We ran DFT-PBEsol on MgHgSeTe (space group R3m) and found that its formation energy is -0.6 eV per atom.
We ran HSE06@PBE on HfSnS4 (space group P3m1) (strained +0.75% in shear between [1-100] and [11-20]) and found that its calculated E_gap is 2.0 eV.
We ran PET-MAD-S 1.6 (machine-learned potential) on Mg10SSe8Te (space group Cm) and found that its formation energy is -1.4 eV per atom.
When HfTa3Si8 (space group Amm2) is calculated with DFT-r2SCAN, the DOS within ~0.4 eV of EF is 0.376 states/eV per atom.
When CdZnGa4O8 (space group C2/m) is calculated with PBE+D3(BJ) (remark: doubtful: it includes the strain energy of another functional's geometry), the formation energy is -1.6 eV per atom.
We ran MACE-MPA-0 (machine-learned potential) on Mg4SnSiO8 (space group P3m1) and found that its cell volume per atom is 12 A^3/atom.
We ran DFT (LDA) on Li2TiMoO6 (space group R-3) and found that its calculated E_gap is 1.7 eV.
We ran MACE-MPA-0 (machine-learned potential) on GeZn2O3 (space group C2) and found that its formation energy is -1.4 eV per atom.
We ran DFT (LDA) on a free-standing 2D crystal of CrSe2 (uniaxially strained in-plane by +4%, normal to a shortest lattice vector) and found that its magnetization M is 0.7 μB/atom.
When Ga6AlSb7 (space group Imm2) ((001)-plane biaxial strain: +1%) is calculated with DFT-PBEsol, the ΔE vs. the undeformed cell is 1.371 meV atom⁻¹ and the average of the two in-plane principal stresses (tension taken as positive) is 0.807 GPa.
When NaBiSn2O6 (space group P4mm) (at 4.5 GPa) is calculated with DFT-r2SCAN, the unit-cell parameter a is 5.692 Å, the lattice parameter c is 4.045 Å, the density ρ is 7.164 g/cm3, the average nearest-neighbor distance ⟨dNN⟩ is 2.089 Å, the smallest first-neighbour distance of sodium is 2.578 Å and the longest Na bond length in the first coordination shell is 2.872 Å.
When ZrO2 (space group Pca21) ((100)-plane biaxial strain: -1%) is calculated with DFT (LDA), the electron effective mass is 1.21 m_0.
We ran PET-OMat-S (machine-learned potential) on W2GeSi3 (space group P2/m) and found that its formation energy is -0.2 eV per atom.
We ran LDA+U on Ta3VN4O4 (space group Cm) and found that its cell volume per atom is 13 A^3/atom.
We ran MACE-MPA-0 (machine-learned potential) on WVO4 (space group Cmmm) (remark: doubtful: it relaxed to a cell whose proportions differ from the given one's by over 8%; without LO-TO splitting) and found that its ω_max(Γ) is 786 1/cm.
When Ca2Ni6P5 (space group I4/mmm) (-1.5% uniaxial strain along [001]) is calculated with MACE-MPA-0 (machine-learned potential), the cell volume per atom is 14 A^3/atom.
When CuZr (space group Pm-3m) ((111)-plane biaxial strain: +2%) is calculated with DFT-r2SCAN, the DOS within ~0.2 eV of EF is 1.389 states/eV per atom and the ⟨vF⟩ is 2.883 10⁵ m/s.
When 1T-HfS2 is calculated with PET-OMat-S+D3(BJ) (machine-learned potential), the second-order elastic constant C44 is 14.24 GPa and the isotropic Poisson ratio (VRH) is 0.219.
We ran DFT-r2SCAN on hexagonal diamond Sn and found that its second-order elastic constant C44 is 20.74 GPa, its isotropic Poisson ratio (VRH) is 0.256, its Vickers hardness (empirical model) is 3.852 GPa, its polycrystalline longitudinal elastic wave velocity vl is 3.732 km/s, its polycrystalline transverse sound velocity is 2.139 km/s and its elastic-constant Debye temperature TD is 215.5 K. Measurements on Sn (I41/amd) find a longitudinal speed of sound of 3380 m/s (293 K) and a transverse speed of sound of 1594 m/s (293 K). Measurements on Sn (bct, I41/amd) find a Vickers hardness of 5 kgf/mm² (annealed). Measurements on Sn (phase not stated) find a Debye temperature of 195 K (0 K, calorimetric, low-temperature limit). Measurements on Sn (tetragonal, I41/amd) find a Poisson's ratio of 0.33 (298 K).
When CdSnS2 (space group P4/nmm) (at 2 gigapascals) is calculated with r2SCAN+rVV10, the DOS within ~0.2 eV of EF is 0.119 states/eV per atom.
When W4VN5 (space group I4/m) is calculated with SevenNet-l3i5 (machine-learned potential), the incompressibility is 291 GPa.
We ran DFT-PBEsol on LuNi2B2Ge (space group I4/mmm) (remark: doubtful) and found that its average nearest-neighbor distance at the 2-coordinate Ge site is 2.052 Å.
When ZnHgF3 (space group R-3c) is calculated with DFT-PBEsol, the density ρ is 8.104 g/cm3, the average nearest-neighbor distance ⟨dNN⟩ is 2.151 Å, the unit-cell parameter a is 5.737 Å, the lattice parameter c is 13.93 Å and the average nearest-neighbor distance at the 6-coordinate Zn site is 2.042 Å.
We ran DFT-PBEsol on Ga2AlN3 (space group R3) and found that its cell volume per atom is 11 A^3/atom.